compound, symmetry, case, functional, remark, isotropic part of the ²⁹Si hyperfine tensor [MHz], A_dip(²⁹Si) (A∥ = A_iso + 2A_dip) [MHz]
diamond cubic silicon, -, "Ti interstitial, charge 0, spin 1, about C3v symmetry, nucleus: Si with 4 Si at 2.33 to 2.41 Å and 1 Ti at 2.47 Å, 2.47 Å from the atom with the most spin, mean of 3 alike", DD-PBE0 on HSE06 geometries, "the ground state is unsure; rough, as it's sensitive to the k-mesh; the isotropic part lacks core polarization", 2.32, -1.00
zinc-blende Si₀.₅Ge₀.₅, F4̄3m, "Cd dopant on a Si site, an ordered alloy, charge 0, spin 1, about C3v symmetry, nucleus: Si with 4 Ge at 2.36 to 2.41 Å, 2.36 Å from the atom with the most spin, mean of 3 alike", r2SCAN on HSE06 geometries, the ground state is unsure; probably depends on the cell's size; the isotropic part lacks core polarization, 2.05, -0.64
β-silicon carbide, -, "native Si interstitial, 3C polytype, charge +3, spin 1/2, about C3v symmetry, nucleus: Si with 4 C at 1.82 to 1.83 Å and 6 Si at 2.38 to 2.40 Å, part of the defect and with the most spin", r2SCAN on HSE06 geometries, the cell is far too small for this state; the isotropic part lacks core polarization, -3.71, -2.58
low quartz (silica), -, "complex of the Li interstitial and a B dopant on a Si site, charge -1, spin 1/2, about C1 symmetry, nucleus: Si with 4 O at 1.60 to 1.63 Å, 3.17 Å from the atom with the most spin", HSE, this charge is never the stable one; the isotropic part lacks core polarization, -33.3, -2.39
β-Si3N4, P63/m, "interstitial Rh, charge +2, spin 1/2, about Ci symmetry, nucleus: Si with 4 N at 1.72 to 1.80 Å, 3.45 Å from the atom with the most spin, mean of 2 alike", r2SCAN on HSE06 geometries, the isotropic part lacks core polarization, 1.50, -0.33
HfSiO4, I41/amd, "B on Si's site next to Si on Hf's site, charge 0, spin 1/2, about C1 symmetry, nucleus: Si with 4 O at 1.57 to 1.67 Å, 3.25 Å from the atom with the most spin", DD-PBE0 on HSE06 geometries, "a lower, rearranged state exists; the isotropic part lacks core polarization", 1.68, -0.42
ordered Hf₀.₅Zr₀.₅O₂, Pc, "complex of a Si dopant on a Hf site and a Si dopant on a Hf site, polar orthorhombic phase, Hf and Zr in alternate (001) planes, charge +1, spin 1/2, about C1 symmetry, nucleus: Si with 5 O at 1.68 to 1.81 Å, part of the defect, 1.81 Å from the atom with the most spin", r2SCAN on HSE06 geometries, "a lower, rearranged state exists; the isotropic part lacks core polarization", 30.1, -0.34